{"compound": "amorphous In-Ga-Zn-O (In:Ga:Zn = 2:3:1)", "system": "metal with a share of the trapped electrons at an O vacancy (charge 0)", "method": "r²SCAN ΔSCF", "remark": "not checked against measurements; a learned potential made the glass; some sites may ionize in a larger cell; some sites include a lasting rearrangement of the glass", "ΔEB(In 3d) relative to the In average in the defect-free film (mean of the 5 sites coordinated to 5 O) [eV]": -0.40}